Cr5V(010) (Cmmm), thickness t = 6.0 Å | vdW-DF3-opt1 | density of states within about 0.2 eV of the Fermi level: 1.258 states/eV per atom
Pd8Zn2Sb (C2/m), (110) surface, 11.6 Å film | vdW-DF-cx | density of states within about 0.2 eV of the Fermi level: 0.478 states/eV per atom
Co2RhHf3 (Cmmm) | DFT (r2SCAN) | density of states within about 0.2 eV of the Fermi level: 1.021 states/eV per atom
Ni2CoSe4(001) (C2/m), thickness t = 5.3 Å | DFT (r2SCAN) | density of states within about 0.2 eV of the Fermi level: 0.739 states/eV per atom
CoNi4 (R-3m), (10-11) surface, 4.2 Å film | DFT (r2SCAN) | density of states within about 0.2 eV of the Fermi level: 1.100 states/eV per atom | spin polarisation near the Fermi level: -73.38 % | largest spin moment on one atom: 2.051 μB
V2Nb4C3, thin film exposing the (10-10) face, film thickness ca. 9 Å, Miller–Bravais indices {11-20} in the underlying hexagonal lattice | hybrid DFT (HSE06) | density of states within about 0.2 eV of the Fermi level: 0.382 states/eV per atom
Al6RuSi2(10-10) (P-62m), thickness t = 5.8 Å | MS1 | density of states within about 0.2 eV of the Fermi level: 0.300 states/eV per atom
Cu2Sr3Ge3(110) (Cmcm), thickness t = 7.9 Å | AM05 | density of states within about 0.2 eV of the Fermi level: 0.760 states/eV per atom
Ga2Mg6N(111) (Fm-3m), thickness t = 9.9 Å | DFT (r2SCAN) | density of states within about 0.2 eV of the Fermi level: 0.459 states/eV per atom
Zr2TiN (P63/mmc), (11-20) surface, 6.3 Å film | DFT (PBEsol) | density of states within about 0.2 eV of the Fermi level: 1.359 states/eV per atom
SrNiGe2 (R-3m), (11-20) surface, 4.0 Å film | hybrid DFT (HSE06) | density of states within about 0.2 eV of the Fermi level: 0.316 states/eV per atom
L10 CuAu(101) (P4/mmm), thickness t = 15.5 Å | DFT (PBEsol) (remark: doubtful) | density of states within about 0.2 eV of the Fermi level: 0.288 states/eV per atom
Ga2Ni5Si(100) (I4/mmm), thickness t = 3.6 Å | DFT (PBEsol) (remark: doubtful) | density of states within about 0.2 eV of the Fermi level: 0.728 states/eV per atom
Ti4PtZn, (101) film, about 9 Å thick | DFT-LDA | density of states within about 0.2 eV of the Fermi level: 1.054 states/eV per atom
Sc5Co4Ga (P4/mmm), (110) surface, 8.8 Å film | DFT (PBEsol) | density of states within about 0.2 eV of the Fermi level: 0.844 states/eV per atom | largest spin moment on one atom: 0.000 μB
YMg5(101) (P4/mmm), thickness t = 10.0 Å | DFT (r2SCAN) | density of states within about 0.2 eV of the Fermi level: 0.736 states/eV per atom
Ca5Ag (P4/mmm) | DFT-LDA | density of states within about 0.2 eV of the Fermi level: 1.074 states/eV per atom
Au2Sb(11-20) (P63/mmc), thickness t = 8.3 Å | rev-vdW-DF2 (remark: doubtful) | density of states within about 0.2 eV of the Fermi level: 0.504 states/eV per atom
TiSc2B6(10-10) (P6/mmm), thickness t = 9.3 Å | DFT (PBEsol) | density of states within about 0.2 eV of the Fermi level: 0.313 states/eV per atom
Ni4Cu3 (I4/mmm), (100) surface, 6.2 Å film | DFT (r2SCAN) | density of states within about 0.2 eV of the Fermi level: 0.758 states/eV per atom | spin polarisation near the Fermi level: -54.27 % | largest spin moment on one atom: 0.841 μB
Co5Si(101) (P4/mmm), thickness t = 5.0 Å | DFT-LDA | density of states within about 0.2 eV of the Fermi level: 1.266 states/eV per atom | spin polarisation near the Fermi level: -52.83 % | largest spin moment on one atom: 1.758 μB
Al3IrHf3Si2(10-10) (P-62m), thickness t = 22.7 Å | r²SCAN+D3(BJ) | density of states within about 0.2 eV of the Fermi level: 0.518 states/eV per atom
WMoPt4 (P4/mmm), (110) surface, 3.9 Å film | HISS+SOC | density of states within about 0.2 eV of the Fermi level: 0.682 states/eV per atom
MnNb5(110) (P4/mmm), thickness t = 9.0 Å | DFT (r2SCAN) | density of states within about 0.2 eV of the Fermi level: 1.045 states/eV per atom
Mo5Nb2Ta(100) (I4/mmm), thickness t = 9.0 Å | HSE12s | density of states within about 0.2 eV of the Fermi level: 0.638 states/eV per atom
La2Mg3Ba (P4/mmm) | BEEF-vdW | density of states within about 0.2 eV of the Fermi level: 1.011 states/eV per atom
LaPdZnGe2 (I-4m2), (100) surface, 8.4 Å film | MS-PBEl | density of states within about 0.2 eV of the Fermi level: 0.464 states/eV per atom
SnIrHf(110) (F-43m), thickness t = 11.1 Å | r²SCAN+SOC | density of states within about 0.2 eV of the Fermi level: 0.818 states/eV per atom
La2ZnIn (P4/mmm) | DFT (r2SCAN) | density of states within about 0.2 eV of the Fermi level: 0.852 states/eV per atom | mean Fermi velocity: 2.840 10⁵ m/s
NiNbAs(100) (Pnma), thickness t = 9.4 Å | HISS | density of states within about 0.2 eV of the Fermi level: 0.385 states/eV per atom
NbO, (110) film, about 10 Å thick, with Ta for the outermost Nb | vdW-DF2 | density of states within about 0.2 eV of the Fermi level: 0.615 states/eV per atom
AuPdMg3 (Cmcm) | DFT-LDA | density of states within about 0.2 eV of the Fermi level: 0.297 states/eV per atom